First-principles data

Calculations on the Ta4AlC3(0001)/Sb2Te(0001) interface with r2SCAN+rVV10 yield a work of separation of 1.82 J/m², a shortest distance across of 2.73 Å and a contact potential of 0.585 eV.
With r2SCAN+rVV10, we obtain for the zinc gallate (100)/Sr2In2O5(100) interface a shortest distance across of 1.93 Å and an interface dipole of 2.51 eV.